Calculated properties

compound & space group & system & theory & remark & axial ⁹¹Zr hyperfine coupling b (A∥ = a + 2b) [MHz] \\
\hline
monoclinic ZrO₂ & - & point defect Se_O, charge -1, spin 1/2, on the O site with 3 Zr at a mean 2.09 Å, about C1 symmetry, nucleus: Zr with 6 O at 2.14 to 2.27 Å and 1 Se at 2.49 Å, with the most spin & r2SCAN on HSE06 geometries & hardly checked against measurements for such a metal; the orbital term is left out, and may be large; the isotropic part lacks core polarization; in a test radical the isotropic part was over 25% off the all-electron value & 7.96 \\
HfZrO₄ & Pc & Sr_Hf–W_Hf center, polar orthorhombic phase, Hf and Zr in alternate (001) planes, charge -2, spin 1, about C1 symmetry, nucleus: Zr with 7 O at 2.04 to 2.25 Å, 3.43 Å from the atom with the most spin & DD-PBE0 on HSE06 geometries & hardly checked against measurements for such a metal; the isotropic part lacks core polarization & 0.28 \\